A surface Al atom (bonded to 3 O, and to Cl of the adsorbate; 0.4 Å above the adsorbate-free surface's top heavy atom; one of 3 alike) beside intact adsorbed AlCl3 on bare α-Al2O3(0001) (coverage 0.73 per nm²) was studied in HSE06 ΔSCF on r²SCAN+rVV10 geometries (remark: its lab check passed, but had no case like this; its calibration, in a metal, may not carry over), where its Al 2p3/2 core ionization energy (relative to the vacuum level of the surface with no adsorbate, calibrated using one experimental peak) equals 79.06 eV.